With DFT-HSE06, we obtain for Mn$_{2}$LaSr$_{2}$O$_{7}$ [I4mm, No. 107] a calculated band gap in one spin channel of 3.85 eV.